DFT results

zinc-blende silicon carbide, Cr substituting for Si, 1×10^20 uncharged defects per cm³, each with 2 unpaired electrons
functional: HSE06 (partly with r²SCAN force constants) + T-matrix and Boltzmann transport
remark: the same calculation in r2SCAN missed its lab check; leaves out scattering by the defect's spin or reorientation; may not be converged in the phonon mesh; from a small supercell, whose images affect the defect strongly
κ_L (300 K, boundary MFP 20 nm): 31.9 W/mK
κ_L (300 K, boundary MFP 100 nm): 74.1 W/mK
κ_L (300 K, boundary MFP 1000 nm): 142 W/mK

glassy HfAl₂O₅, reaction Al-O + H2O → Al-OH + H-O of one molecule with one Al-O bond, at one 1.75 Å bond picked as typical, with the attacked Al bonded to 4 O, and the leaving O to 1 Al and 2 Hf at angles of 96° and 126° to the bond, at the transition state
functional: r²SCAN+rVV10
remark: a learned potential made the glass; other bonds change too; the attacked bond doesn't fully break
atoms-in-molecules (AIM) charge on the Al undergoing attack: 2.51 e
Bader charge q(O) of the leaving atom: -1.40 e
net Bader charge on the reacting molecule's O: -1.39 e
net Bader charge on the transferring H: 0.64 e

strontium–antimony neutral-atom pair in isolation, lowest state identified, spin-unrestricted SCF
functional: scalar-relativistic r²SCAN
N↑ − N↓ at 2.2 Å separation: 1
N↑ − N↓ at 2.4 Å separation: 1
N↑ − N↓ at 2.6 Å separation: 1
N↑ − N↓ at 2.8 Å separation: 1

a free-standing (110) film of 6 cation layers cut from tetragonal (P42/nmc) HfO2, indexed on a 3.6 × 3.6 × 5.2 Å cell, with 1 × (O added as a peroxide) on each face per 26 Å² cell
functional: r²SCAN+rVV10
remark: not checked against measurements; it may have no barrier to the lower form; only metastable
percentage change from bulk in the separation of cation layers 1 and 2 (labelled from the surface inwards, mean of upper and lower faces): 1.6 %
percentage change from bulk in the separation of cation layers 2 and 3 (labelled from the surface inwards, mean of upper and lower faces): 1.4 %
percentage change from bulk in the separation of cation layers 3 and 4 (labelled from the surface inwards, mean of upper and lower faces): 0.1 %